Task: estimate the r2SCAN+rVV10 result for GaGeAs2 [P-3m1].
Answer: density 5.17 g/cm³, energy relative to competing phases 90 meV/atom and atomisation energy per atom 3.46 eV per atom

Q: What does r2SCAN+U give for MgMnB2O5 [P-1]?
A: The density is 3.35 g/cm³ and the energy relative to competing phases is 0 meV/atom.

Q: What does r²SCAN give for CeZr2GeO8 [I-42m]?
A: The density is 6.15 g/cm³, the energy relative to competing phases is 38 meV/atom and the atomisation energy per atom is 6.72 eV per atom.

Q: What does r²SCAN give for Mg2HfIr2Cu [P4/mmm]?
A: The density is 11.84 g/cm³, the energy relative to competing phases is 55 meV/atom, the atomisation energy per atom is 5.26 eV per atom and the total DOS at the Fermi energy is 0.25 per eV per atom.

Q: What does r2SCAN+U give for Sr2RhMoO6 [I4/m]?
A: The density is 6.32 g/cm³ and the energy relative to competing phases is 52 meV/atom.

Task: estimate the r²SCAN result for MgHfWO6 [R3].
Answer: density 7.26 g/cm³, energy relative to competing phases 102 meV/atom and atomisation energy per atom 6.61 eV per atom

Q: What does r2SCAN+rVV10 give for BaSrPH [C2/m]?
A: The density is 4.03 g/cm³ and the atomisation energy per atom is 3.58 eV per atom.

Q: What does r²SCAN give for LiCaN [Pna21]?
A: The density is 2.41 g/cm³, the energy relative to competing phases is 39 meV/atom and the atomisation energy per atom is 3.56 eV per atom.